Calculated properties

Calculations on a tantalum interstitial defect in α-Al2O3 (R-3c, No. 167) (q = +2, S = 1/2, approximately Ci symmetry) with DD-PBE0 on HSE06 geometries (remark: this charge is never the stable one) yield a net spin magnetization summed over all Al sites of 0.04 electrons, a net spin magnetization summed over all O sites of 0.27 electrons and a net spin magnetization summed over all Ta sites of 0.69 electrons.